HSE06 gives Cu4AgLuS4 [P2/c, monoclinic] a calculated smallest direct band-gap energy E_g,dir of 1.84 eV, a ρ of 6.57 g/cm³ and a decomposition energy ΔE_d (compound minus competing phases) of 32 meV/atom. HSE06 predicts that Sn2GaKSe6 [P1, triclinic] has a calculated smallest direct band-gap energy E_g,dir of 2.14 eV. HSE06 gives BiLuBa2O6 [R-3, rhombohedral] a calculated smallest direct band-gap energy E_g,dir of 3.52 eV. HSE06 gives MoLaN3 [Pna21, orthorhombic] a calculated smallest direct band-gap energy E_g,dir of 1.73 eV. As measured, PbI2 (P-3m1) has a band gap of 2.53 eV (low temperature, exciton energy plus binding energy, exciton spectroscopy). HSE06 gives PbI2 [P42/mnm, tetragonal] a calculated smallest direct band-gap energy E_g,dir of 2.90 eV. HSE06 gives Dion–Jacobson Ta3Ca2RbO10 a calculated smallest direct band-gap energy E_g,dir of 4.05 eV. HSEsol predicts that Cd2CaAsP [P3m1, trigonal] has a calculated smallest direct band-gap energy E_g,dir of 1.23 eV, a ρ of 5.44 g/cm³ and a decomposition energy ΔE_d (compound minus competing phases) of 4 meV/atom. r2SCAN+U+rVV10 gives alpha-CrF4 a calculated smallest direct band-gap energy E_g,dir of 1.50 eV.